First-principles data

r2SCAN run on Ag₂P₂O₇ (C2/c) finished: elastic modulus c46 = 11.6 GPa